Simulation summary

Compound; Symmetry; Case; Method; Remark; ¹⁷O A_iso [MHz]; Oxygen-17 anisotropic hyperfine constant b, defined by A∥ = a + 2b [MHz]; ¹⁷O quadrupolar coupling constant CQ [MHz]; Atomic spin population (Voronoi partitioning) [electrons]
monoclinic hafnium oxide; P21/c; oxygen-oxygen pair (O_i–O_i), charge +1, spin 1/2, about C1 symmetry, nucleus: O with 1 O at 1.37 Å and 3 Hf at 2.18 to 2.35 Å, 1.37 Å from the atom with the most spin; DD-PBE0 on HSE06 geometries; -; -16.0; -27.3; -15.6; 0.132
α-quartz silica; -; boron interstitial defect (B_i), charge +2, spin 1/2, about C1 symmetry, nucleus: O with 1 B at 1.54 Å and 2 Si at 1.71 to 1.76 Å, 1.54 Å from the atom with the most spin; PBEsol on HSE06 geometries; this charge is never the stable one; -32.9; -5.68; 6.13; 0.040